First-principles data

* HfTi3Si2C6 in P3m1, trigonal, biaxial ε∥ = -0.75%, (0001) plane: PET-OMat-S (machine-learned potential) energy difference ΔE with respect to the unstrained lattice 1.372 meV/atom, average of the two in-plane principal stresses (tension taken as positive) -2.316 GPa
* Gd2Si2O7 in C2/m, -0.75% biaxial strain in the (100) plane: rigid-ion Morse (force field) energy difference ΔE with respect to the unstrained lattice 0.928 meV/atom, average of the two in-plane principal stresses (tension taken as positive) -1.479 GPa
* Mg4Si3GeN8 in P1, triclinic, under uniaxial strain of +2.4% in the [010] direction, other dimensions fixed: PET-OMAD-S+D3(BJ) (machine-learned potential) energy difference ΔE with respect to the unstrained lattice 5.524 meV/atom, uniaxial stress σ (positive in tension) 6.796 GPa
* Ba6Sr2MgCa3 in Imm2, orthorhombic, under uniaxial strain of +0.75% in the [100] direction: r²SCAN energy difference ΔE with respect to the unstrained lattice 0.143 meV/atom, uniaxial stress σ (positive in tension) 0.118 GPa
* scheelite-type ScVO4 in I41/a, +1.5% biaxial strain in the (001) plane, other dimensions held: vdW-DF2 energy difference ΔE with respect to the unstrained lattice 5.839 meV/atom, average of the two in-plane principal stresses (tension taken as positive) 5.322 GPa
* alpha-cristobalite SiO2 in P4_12_12, tetragonal, biaxial ε∥ = +1%, (001) plane: r²SCAN energy difference ΔE with respect to the unstrained lattice 0.067 meV/atom, average of the two in-plane principal stresses (tension taken as positive) 0.556 GPa
* BaSi2 in P4_332, cubic, under uniaxial strain of +1.5% in the [001] direction: PBEsol+D3 energy difference ΔE with respect to the unstrained lattice 1.013 meV/atom, uniaxial stress σ (positive in tension) 0.888 GPa
* In2AlBAs4 in Amm2, orthorhombic, +2.25% biaxial strain in (001), no Poisson relaxation: N12 energy difference ΔE with respect to the unstrained lattice 10.05 meV/atom, average of the two in-plane principal stresses (tension taken as positive) 3.165 GPa
* CuAu-type CuInS2, biaxial ε∥ = +2%, (100) plane: r²SCAN energy difference ΔE with respect to the unstrained lattice 6.793 meV/atom, average of the two in-plane principal stresses (tension taken as positive) 2.531 GPa
* full-Heusler Ba2AuSb, biaxial ε∥ = +3%, (001) plane: r²SCAN energy difference ΔE with respect to the unstrained lattice 14.28 meV/atom, average of the two in-plane principal stresses (tension taken as positive) 2.192 GPa
* Cs2AgBiCl6 double perovskite in Fm-3m, cubic, -2.4% biaxial strain in (001), no Poisson relaxation: LDA energy difference ΔE with respect to the unstrained lattice 12.62 meV/atom, average of the two in-plane principal stresses (tension taken as positive) -2.684 GPa
* Ga2Al3P3As2 in R3m, rhombohedral, biaxial ε∥ = -0.5%, (0001) plane: GFN1-xTB (tight binding) energy difference ΔE with respect to the unstrained lattice 0.489 meV/atom, average of the two in-plane principal stresses (tension taken as positive) -0.723 GPa
* MoNiAl2 in Fm-3m, cubic, biaxial ε∥ = +2%, (001) plane: r²SCAN (remark: doubtful) energy difference ΔE with respect to the unstrained lattice 7.369 meV/atom
* ZnSnSb2 in I-42d, -1% uniaxial strain along [110]: PBEsol energy difference ΔE with respect to the unstrained lattice 0.578 meV/atom, uniaxial stress σ (positive in tension) -0.641 GPa
* BeZn3Te4 in P-43m, cubic, biaxial ε∥ = +1.5%, (111) plane: r²SCAN energy difference ΔE with respect to the unstrained lattice 4.203 meV/atom, average of the two in-plane principal stresses (tension taken as positive) 1.618 GPa
* SrAlInSnO6 in R3, rhombohedral, biaxial ε∥ = +2%, (11-20) plane: PBEsol energy difference ΔE with respect to the unstrained lattice 6.912 meV/atom, average of the two in-plane principal stresses (tension taken as positive) 3.733 GPa